Calculated properties

Crystal  Space group  Method  Result
Hg2PbCl6  P-1  r2SCAN+rVV10 shifted to the HSE06 gap  real part of the refractive index at 589 nm with the electric field 22° off the b axis 1.95; refractive index at 589 nm at 35° to the c axis 2.04; index of refraction at 589 nm along a principal axis tilted 45° from a 2.17
TbKSiS4  P21  r2SCAN+rVV10 shifted to the HSE06 gap  refractive index (589 nm, nearly ⊥ ab plane) 2.19; index of refraction along b at a wavelength of 589 nm 2.23; index of refraction at 589 nm along a principal axis tilted 5° from a 2.29